First-principles data

Calculations on NbAlB4 in #191 with r²SCAN yield a Nb-4d N(EF) per eV per Nb atom of 0.42, an Al-3p N(EF) per eV per Al atom of 0.020 and a B-2p N(EF) per eV per B atom of 0.048.

Calculations on ScPdCu in #107 with r²SCAN yield a Sc-3d N(EF) per eV per Sc atom of 0.92, a Pd-4d N(EF) per eV per Pd atom of 0.15 and a Cu-3d N(EF) per eV per Cu atom of 0.051.

With r²SCAN, we obtain for Hf2TiPdN in #123 a Hf-5d N(EF) per eV per Hf atom of 0.39, a Ti-3d N(EF) per eV per Ti atom of 0.80, a Pd-4d N(EF) per eV per Pd atom of 0.21 and a N-2p N(EF) per eV per N atom of 0.030.

Calculations on Ti6SnBi in #38 with r²SCAN yield a Ti-3d N(EF) per eV per Ti atom of 0.68, a Sn-5s N(EF) per eV per Sn atom of 0.005, a Sn-5p N(EF) per eV per Sn atom of 0.086, a Bi-6s N(EF) per eV per Bi atom of 0.006 and a Bi-6p N(EF) per eV per Bi atom of 0.069.

With r²SCAN, we obtain for Mg3Ga5 in #63 a Ga-4s N(EF) per eV per Ga atom of 0.060 and a Ga-4p N(EF) per eV per Ga atom of 0.23.

With r²SCAN, we obtain for Sr2PdAu3Sn4 in #115 a Sr-4d N(EF) per eV per Sr atom of 0.42, a Pd-4d N(EF) per eV per Pd atom of 0.32, an Au-5d N(EF) per eV per Au atom of 0.11, a Sn-5s N(EF) per eV per Sn atom of 0.081 and a Sn-5p N(EF) per eV per Sn atom of 0.52.

Calculations on Sc4CoPd in #15 with r²SCAN yield a Sc-3d N(EF) per eV per Sc atom of 0.84, a Co-3d N(EF) per eV per Co atom of 0.26 and a Pd-4d N(EF) per eV per Pd atom of 0.14.

With r²SCAN, we obtain for Ba2AgAu4In3 in P-4m2 a Ba-5d N(EF) per eV per Ba atom of 0.61, an Ag-4d N(EF) per eV per Ag atom of 0.040, an Au-5d N(EF) per eV per Au atom of 0.083, an In-5s N(EF) per eV per In atom of 0.058 and an In-5p N(EF) per eV per In atom of 0.85.

With r²SCAN, we obtain for beta-Ta in #113 a Ta-5d N(EF) per eV per Ta atom of 0.60.

Calculations on IrPtSn2 in #164 with r²SCAN yield an Ir-5d N(EF) per eV per Ir atom of 0.42, a Pt-5d N(EF) per eV per Pt atom of 0.20, a Sn-5s N(EF) per eV per Sn atom of 0.055 and a Sn-5p N(EF) per eV per Sn atom of 0.32.

Calculations on RaNiH4 in #63 with r²SCAN yield a Ra-6d N(EF) per eV per Ra atom of 0.034, a Ni-3d N(EF) per eV per Ni atom of 0.091 and a H-1s N(EF) per eV per H atom of 0.014.

Calculations on CaNb2F11 in #72 with r²SCAN yield a Ca-3d N(EF) per eV per Ca atom of 0.005, a Nb-4d N(EF) per eV per Nb atom of 0.43 and a F-2p N(EF) per eV per F atom of 0.023.

Calculations on MnFeAl2 in Pmmm with r²SCAN yield a Mn-3d N(EF) per eV per Mn atom of 0.67, a Fe-3d N(EF) per eV per Fe atom of 0.53 and an Al-3p N(EF) per eV per Al atom of 0.13.

Calculations on TaVCrRu in P4mm with r²SCAN yield a Ta-5d N(EF) per eV per Ta atom of 0.19, a V-3d N(EF) per eV per V atom of 0.33, a Cr-3d N(EF) per eV per Cr atom of 0.31 and a Ru-4d N(EF) per eV per Ru atom of 0.19.

With r²SCAN, we obtain for ZrRh2Zn in #123 a Zr-4d N(EF) per eV per Zr atom of 0.22, a Rh-4d N(EF) per eV per Rh atom of 0.079 and a Zn-3d N(EF) per eV per Zn atom of 0.005.

Calculations on BaRhPdSi2 in #119 with r²SCAN yield a Ba-5d N(EF) per eV per Ba atom of 0.43, a Rh-4d N(EF) per eV per Rh atom of 0.83, a Pd-4d N(EF) per eV per Pd atom of 0.44 and a Si-3p N(EF) per eV per Si atom of 0.57.